| compound | space group | system | method | remark | result |
|---|---|---|---|---|---|
| Ir3S8 | R-3 | P substituting for S (4-fold site), 1 in 24 | vdW-DF2 | - | density of states within about 0.4 eV of the Fermi level 0.154 states/eV per atom |
| InGaAlB₂Sb₅ | No. 8 | - | r²SCAN-L | - | density of states within about 0.4 eV of the Fermi level 0.051 states/eV per atom |
| Sc3ZnAl3Ge2 | P31m | Sn substituting for Ge, 1 in 6 | r²SCAN | - | density of states within about 0.4 eV of the Fermi level 0.435 states/eV per atom |
| La₄RhO₇ | No. 12 | neutral H interstitial defect, supercell of 36 atoms | HSE | - | density of states within about 0.4 eV of the Fermi level 0.096 states/eV per atom |
| Hf₃Ti₂Ge₃ | No. 193 | Sn substituting for Ge, 1-in-12 replacement | optB88-vdW | - | density of states within about 0.4 eV of the Fermi level 0.572 states/eV per atom |
| ScRhGaAl₄ | No. 123 | Cd substituting for Al, 1-in-16 replacement | GGA-PBEsol | - | density of states within about 0.4 eV of the Fermi level 0.296 states/eV per atom |
| fluorite-type PtAl2 | Fm-3m | Sb substituting for Al, 1 in 16 | r²SCAN+SOC | - | density of states within about 0.4 eV of the Fermi level 0.368 states/eV per atom |
| Cu₂SiTe₄ | No. 111 | Sb substituting for Cu, 1-in-8 replacement | TM | - | density of states within about 0.4 eV of the Fermi level 0.559 states/eV per atom |
| cubic Laves phase YCo₂ | No. 227 | Sr substituting for Y, with 12.5% strontium | GGA-PBEsol | - | density of states within about 0.4 eV of the Fermi level 1.203 states/eV per atom; spin polarisation near the Fermi level -56.68 %; net spin moment of the cell 15.52 μB; largest spin moment on one atom 1.226 μB |
| IrPtGe | F-43m | neutral Ge-on-Pt antisite, 24-atom cell | r²SCAN | - | density of states within about 0.4 eV of the Fermi level 0.271 states/eV per atom |
| Mg₂YGa₄ | No. 15 | - | GGA-PBEsol | - | density of states within about 0.4 eV of the Fermi level 0.418 states/eV per atom; shear modulus (Hill average) 28.33 GPa; Young's modulus (Hill average) 73.92 GPa; Poisson's ratio (Hill average) 0.304; longitudinal speed of sound in a polycrystal 4.448 km/s; transverse speed of sound in a polycrystal 2.358 km/s |
| GaAl₅ | No. 187 | Sn substituting for Ga, 1-in-4 replacement | HSE | - | density of states within about 0.4 eV of the Fermi level 0.354 states/eV per atom |
| RuCoAl | No. 216 | - | HSE | - | density of states within about 0.4 eV of the Fermi level 0.527 states/eV per atom; spin polarisation near the Fermi level -37.84 %; largest spin moment on one atom 2.154 μB |
| yttrium iridate | No. 227 | S substituting for O (next to 2 Ir), 1-in-28 replacement | r²SCAN | - | density of states within about 0.4 eV of the Fermi level 0.429 states/eV per atom |
| rock-salt CrN | Fm-3m | As substituting for Cr, 1 in 16 | r²SCAN+rVV10 | not the ground state | density of states within about 0.4 eV of the Fermi level 0.191 states/eV per atom; spin polarisation near the Fermi level 40.79 %; net spin moment of the cell 43.41 μB; largest spin moment on one atom 2.601 μB |
| Au4Cu2LiZn2 | C2/m | - | HSE | - | density of states within about 0.4 eV of the Fermi level 0.220 states/eV per atom; energy of mixing from Au4Cu2Zn3 and Au4Cu2Li3 in the C2/m structure -5.730 meV/atom |
| MgAu5Al | P4/mmm | neutral Au vacancy (11-fold site), 28-atom cell | r²SCAN | - | density of states within about 0.4 eV of the Fermi level 0.286 states/eV per atom |
| TiNbFe₄ | No. 216 | neutral Nb antisite on the Ti site, supercell of 24 atoms | GGA-PBEsol | - | density of states within about 0.4 eV of the Fermi level 1.317 states/eV per atom; spin polarisation near the Fermi level -7.83 %; net spin moment of the cell 12.01 μB; largest spin moment on one atom 0.978 μB |
| Pd₃AuBi₂Sb₆ | No. 148 | P substituting for Bi, 1-in-8 replacement | HSE | - | density of states within about 0.4 eV of the Fermi level 0.337 states/eV per atom |
| Ti2TaSn | P42/mmc | Mn substituting for Ti, 1 in 16 | GGA-PBEsol | - | density of states within about 0.4 eV of the Fermi level 1.325 states/eV per atom; spin polarisation near the Fermi level -2.43 %; net spin moment of the cell 2.038 μB; largest spin moment on one atom 1.527 μB |
| Ir3PtGa4 | P4/mmm | Hg substituting for Ga (14-fold site), 1 in 16 | r²SCAN+SOC | - | density of states within about 0.4 eV of the Fermi level 0.260 states/eV per atom |
| Ti₉FeAu₁₇ | No. 107 | - | LDA | - | density of states within about 0.4 eV of the Fermi level 0.579 states/eV per atom |
| SrLa₅Au₆ | No. 65 | - | r²SCAN | - | density of states within about 0.4 eV of the Fermi level 0.777 states/eV per atom |
| V₄SiSb₂ | No. 140 | - | WC | - | density of states within about 0.4 eV of the Fermi level 0.878 states/eV per atom |